DFT results

Cs₄Sr₄AsPBi₂ (space group No. 107) / r²SCAN / lowest optical phonon frequency at Γ (imaginary shown as negative) 19.77 cm-1
MgYSn₂ (space group No. 123) / HSE06 / lowest optical phonon frequency at Γ (imaginary shown as negative) 84.97 cm-1
Ba₂InPO₆ (space group No. 225) / SevenNet-0 (machine-learned potential) / lowest optical phonon frequency at Γ (imaginary shown as negative) 123.1 cm-1
Al₇P₂As₃N₂ (space group No. 160) / SevenNet-l3i5 (machine-learned potential) / lowest optical phonon frequency at Γ (imaginary shown as negative) 39.91 cm-1
YTeBr (space group No. 59), +1% equibiaxial strain in (001) / rVV10 / lowest optical phonon frequency at Γ (imaginary shown as negative) 47.29 cm-1
Mg₂Zn₅S₅Te₂ (space group No. 160) / PBEsol / lowest optical phonon frequency at Γ (imaginary shown as negative) 28.86 cm-1
Pb₂Sn₂S₃Se (space group No. 166) / PET-OMAD-S (machine-learned potential) / lowest optical phonon frequency at Γ (imaginary shown as negative) 37.38 cm-1
Cd₃AsClI₂ (space group No. 6) / HSE12s / lowest optical phonon frequency at Γ (imaginary shown as negative) 24.99 cm-1
TiPtAl₂ (space group No. 123) / PBEsol / lowest optical phonon frequency at Γ (imaginary shown as negative) 123.5 cm-1 / ρph(300 K) in the ab plane 25.75 uOhm cm / phonon-limited resistivity along the c axis at 300 K 20.03 uOhm cm / electron-phonon mass enhancement parameter λ 0.292 / electron mean free path λ (300 K) 13.73 nm
L1₂-ordered Pt₃Ag, uniaxial [001] strain of +1.6%, laterally clamped / PBEsol / lowest optical phonon frequency at Γ (imaginary shown as negative) 117.5 cm-1
LiCa₂AgI₆ (space group No. 146) / r²SCAN / lowest optical phonon frequency at Γ (imaginary shown as negative) 35.37 cm-1 / mean electronic dielectric constant ε∞ 3.942 / n_avg (long-wavelength limit, mean over directions) 1.985 / signed birefringence (nε − nω) 0.006
Hf₂IrPd (space group No. 139) / PBEsol / lowest optical phonon frequency at Γ (imaginary shown as negative) 67.97 cm-1